Q: What does vdW-DF-cx give for hcp Cu (space group P63/mmc)?
A: The lowest optical phonon frequency at Γ (imaginary shown as negative) is 115.3 cm-1.

Q: What does MACE-MPA-0 (machine-learned potential) give for V<sub>2</sub>ZrHfSi<sub>4</sub> (space group Pmm2)?
A: The lowest optical phonon frequency at Γ (imaginary shown as negative) is 63.51 cm-1.